In the lab, SiS2 (Ibam) shows a density of 2.04 g/cm³ (orthorhombic).
Task: estimate the HSE06+D3 result for orthorhombic silicon disulfide (Ibam, #72).
Answer: computed least direct gap 4.24 eV, density 2.20 g/cm³ and energy above competing phases 9 meV/atom

Q: What does r2SCAN+U give for orthorhombic Co3KO4 (Pmn21, #31)?
A: The formation energy is -1.27 eV per atom.

Q: What does r2SCAN+rVV10 give for orthorhombic Bi3LiO4Br2 (Amm2, #38)?
A: The density is 7.59 g/cm³ and the energy above competing phases is -48 meV/atom.

Q: What does r²SCAN give for orthorhombic ScCs3Sb2 (Ibam, #72)?
A: The density is 3.94 g/cm³, the energy above competing phases is -57 meV/atom and the cohesive energy is 2.65 eV/atom.

Q: What does r²SCAN give for hexagonal Co6MgP4 (P-6m2, #187)?
A: The bulk modulus is 213 GPa.

Task: estimate the r²SCAN result for trigonal PbK9 (P-3m1, #164) (spin polarisation off).
Answer: formation energy -0.03 eV per atom

Q: What does r²SCAN give for monoclinic Cr2MnBaO8 (C2/m, #12)?
A: The density is 3.90 g/cm³ and the cohesive energy is 5.18 eV/atom.

Task: estimate the r²SCAN result for tetragonal Al3ReTi4 (I4/mmm, #139).
Answer: formation energy -0.41 eV per atom